First-principles data

compound, case, method, remark, result
monoclinic HfO2, "Rh atom occupying a Hf lattice site (Rh_Hf), spin magnetic moments of 1 and 0 μB in charge states -4 and -5, respectively", r2SCAN, "one charge is never the lowest (negative U); such barriers missed their lab check, and real ones can be far lower", "classical electron trapping barrier from configuration-coordinate potential energy curves, defect charge -4 before capture 0.14 eV; Marcus electron-capture barrier, q = -4 0.10 eV"
the gas-phase dissociative electron attachment e⁻ + HfCl(NMe2)3 → HfCl(NMe2)2⁻ + NMe2, -, ωB97M-V//ωB97X-D3(BJ), not checked against measurements, thermochemical threshold at 0 K 3.76 eV